Within r²SCAN+rVV10, CdK4P2 (R-3m) is found to have a volume of 35 Å³ per atom.
Within GGA-PBEsol, elpasolite Cl6Cs2LuNa (Fm-3m) is found to have a volume of 30 Å³ per atom.